Computed values

Crystal & Case & Method & Remark & Result \\
\hline
first intermediate in the aqueous cleavage of the Ge-O bond of Ge(OH)2F-OSiH3 (a cluster model of SiGe's oxide) by OH⁻ & 3 further explicit waters, etchant at 1 mol/L, associative path; at this point: adduct & B3LYP-D4/C-PCM & - & Ge–O(leaving group) distance 1.799 Å \\
amorphous SiO2 surface with 4.1 fluorine atoms per square nanometer & etch step (*O)SiF3 + HF(g) → *OH + SiF4(g) (HF breaking the last Si-O back bond; once the site has reacted with 2 HF), at the Si that starts bonded to F at 1.56, F at 1.57, F at 1.57 and O at 1.60 Å, whose 1.60 Å bond breaks, 1.45 nm² cell & rev-vdW-DF2//r2SCAN+rVV10 & not checked against measurements; one patch of a glass that a learned potential made; one site of one small amorphous model; the surface is metastable, as it has a lower form & adsorption energy of the pre-reaction complex (negative if exothermic) -0.37 eV; reaction energy ΔE_r (free reactants → free products) -0.10 eV; ΔE (separated reactants → adsorbed products) -0.32 eV; desorption energy of the gas-phase product 0.22 eV \\
the aqueous cleavage of the Si-O bond of Si(OH)2F-OH by H3PO4 with H3O⁺ & 3 further explicit waters, etchant at 1 mol/L, its parts already together, associative path & PBE0-D3(BJ)/SMD//B3LYP-D4 & this method missed its lab check & free energy of the pre-reaction complex with respect to the isolated reactants at 25 °C 14.3 kJ mol⁻¹; first transition-state free energy referenced to the reactants at infinite separation (silicon–oxygen bond formation, 25 °C) 48.7 kJ mol⁻¹; free energy of intermediate 1 (adduct) at 25 °C with respect to the separated reactants 32.1 kJ mol⁻¹; Gibbs free energy of the second transition state (H transfer) relative to the separated reactants at 25 °C 40.4 kJ mol⁻¹; relative free energy at 25 °C of the adduct formed as the second intermediate, with the sum of the isolated reactants set to zero 32.3 kJ mol⁻¹; G_rel of the 3rd intermediate (adduct, T = 25 °C, zero at isolated reactants) 29.1 kJ mol⁻¹ \\
chlorine interstitial defect in amorphous In-Ga-Zn oxide of metal composition In:Ga:Zn = 10:1:1 & at a site where it rests at charge -1 as a chloride ion, with Cl bonded to In at 2.64 Å, In at 2.72 Å, In at 2.94 Å, Fermi level at the conduction band minimum, against ½Cl2 & DD-PBE0 & a learned potential made the glass; not checked against measurements; one site in one model; includes a lasting rearrangement of the glass & defect formation energy, q = -1 -0.99 eV \\